Ca3Rh4Ga4 (I-43m) by r²SCAN => states at the Fermi level per eV per atom of its element (Ca 3d) 0.17, states at the Fermi level per eV per atom of its element (Rh 4d) 0.29, states at the Fermi level per eV per atom of its element (Ga 4s) 0.029, states at the Fermi level per eV per atom of its element (Ga 4p) 0.31
BaSr2Y6O12 (P-6) by r²SCAN shifted to the HSE06 gap => refractive index at long wavelengths 1.92, electronic permittivity 3.69, refractive index at 589 nm 1.95, birefringence at long wavelengths 0.017, birefringence at 589 nm 0.017, Abbe number 43
TiNi5Zn2 (I4/mmm) by r²SCAN => states at the Fermi level per eV per atom of its element (Ti 3d) 0.48, states at the Fermi level per eV per atom of its element (Ni 3d) 0.72, states at the Fermi level per eV per atom of its element (Zn 3d) 0.016
KCa2(HPO4)(H2PO4)3·2H2O (P1) by r²SCAN => mean Bader charge (K) 0.90 e, mean Bader charge (Ca) 1.69 e, mean Bader charge (H) 0.65 e, mean Bader charge (P) 3.87 e, mean Bader charge (O) -1.50 e
Ba2CaS3 (Immm) by r²SCAN+rVV10 => elastic constant (C44) 21.2 GPa, elastic constant (C55) 45.7 GPa, elastic constant (C66) 21.2 GPa
P (phosphorus) (Amm2) by r²SCAN + SOC => valence spin splitting 0.00 meV, conduction spin splitting 0.00 meV
NaLu(SO4)2 (P21/m) by r²SCAN => electron density of states mass 4.0 m_e, effective density of conduction states at 300 K 2e+20 per cm³, distance to the next conduction band 0.00 eV, hole mass 5.1 m_e, hole density of states mass 12 m_e, effective density of valence states at 300 K 9.8e+20 per cm³
Ca5MgCu (P4/mmm) by r²SCAN => states at the Fermi level per eV per atom of its element (Ca 3d) 0.81, states at the Fermi level per eV per atom of its element (Cu 3d) 0.039
LaFeAl5 (P4/mmm) by r²SCAN => nearest neighbours (Fe–Al) 2.52 Å, nearest neighbours (La–Al) 3.06 Å
Ag4SbTe (P4/mmm), Sb-121 Moessbauer spectrometry by r²SCAN => isomer shift against InSb (Sb) 0.32 mm/s, quadrupole coupling (Sb) 3.45 mm/s, field gradient Vzz (Sb) -7.88 ×10²¹ V/m², field gradient's asymmetry (Sb) 0.00
Pd2Pt8Ga (C2/m) by r²SCAN => interband ε2 (3 eV) 12, interband ε2 (5 eV) 5.0
YScRu (I4mm) by r²SCAN => electrons per atom (filled shells, Y 4d) 2.1, band centre from the Fermi level (filled shells, Y 4d) -1.80 eV, electrons per atom (filled shells, Sc 3d) 1.7, band centre from the Fermi level (filled shells, Sc 3d) -1.75 eV, electrons per atom (filled shells, Ru 4d) 7.5, band centre from the Fermi level (filled shells, Ru 4d) -2.13 eV
C8H13NO6 (P21) by r²SCAN+rVV10 => electron mass (along b) 9.9 m_e
BaCr2O7 (barium dichromate) (C2/c) by r²SCAN => formation energy -2.2 eV/atom
LiCrGeTe3 (P21/m) by r²SCAN+rVV10 => hole mass (at 2° from a) 0.40 m_e, hole mass (along b) 1.0 m_e, hole mass (at 2° from the normal to the ab plane) 2.0 m_e
CrMnIrGa (F-43m) by r²SCAN => calculated band gap with spin-orbit coupling 0.00 eV
LiCeIBr4 (C2/m) by r²SCAN+rVV10 => formation energy -1.6 eV/atom
VNiPd4 (C2/m) by r²SCAN => states at the Fermi level per eV per atom of its element (V 3d) 1.48, states at the Fermi level per eV per atom of its element (Ni 3d) 1.29, states at the Fermi level per eV per atom of its element (Pd 4d) 0.44
Sr3Pd2As4 (C2/m) by r²SCAN => elastic constant (C46) -3.7 GPa
VAs2O7 (P21) by HSE => calculated least direct gap 3.09 eV
Rb2SrPu2O7 (Aem2) by r²SCAN+U => nearest neighbours (Pu–O) 1.97 Å, nearest neighbours (Sr–O) 2.61 Å, nearest neighbours (Rb–O) 2.86 Å
La3Au4Al7 (C2/m) by r²SCAN => reflectance (450 nm) 55 %, reflectance (550 nm) 58 %, reflectance (633 nm) 59 %, reflectance (650 nm) 60 %
Sr2PdAlO6 (I4/m) by r²SCAN => resistivity times mean free path along worst axis 28.4 ×10⁻¹⁶ Ω m², spin polarisation of current -100 %
SrCa2Cu2Ge2 (R-3m) by r²SCAN => shear modulus 28.4 GPa, Young's modulus 69.1 GPa, Poisson ratio 0.22, density 4.44 g/cm³, hydrostatic bulk modulus 35.3 GPa, universal anisotropy index 1.5
FeNi12Zn3 (P4/mmm) by r²SCAN => resistivity times mean free path along worst axis 12.7 ×10⁻¹⁶ Ω m², spin polarisation of current 52 %
CrPSe3 (Pnma) by r²SCAN+rVV10 shifted to the HSE06 gap => refractive index at 589 nm (along a) 3.45, refractive index at 589 nm (along b) 3.97, refractive index at 589 nm (along c) 3.70
Y6NiSn2 (P-62m) by r²SCAN => states at the Fermi level per eV per atom of its element (Y 4d) 0.68, states at the Fermi level per eV per atom of its element (Ni 3d) 0.28, states at the Fermi level per eV per atom of its element (Sn 5s) 0.009, states at the Fermi level per eV per atom of its element (Sn 5p) 0.35
K6PaO6 (R-3) by r²SCAN => hole mass (in the ab plane) 31 m_e, hole mass (along c) 26 m_e
V2RuIr5 (Amm2) by r²SCAN => volume 14 Å³/atom
AgSn5Te6 (C2/m) by r²SCAN+rVV10 (remark: metallic, and in good metals electrons carry most of the heat) => bulk over shear modulus 2.40, longitudinal sound speed 3.38 km/s, transverse sound speed 1.75 km/s, mean sound speed 1.96 km/s, Debye temperature 187 K, minimum lattice thermal conductivity 0.39 W/(m K)
La3Ru2 (R-3c) by r²SCAN => shear modulus 13.5 GPa, Young's modulus 36.6 GPa, Poisson ratio 0.35, density 7.20 g/cm³, hydrostatic bulk modulus 41.9 GPa, universal anisotropy index 0.62
Rb2Cu2Si8O19 (P21/m) by r²SCAN => net magnetic moment 0.0 μB/atom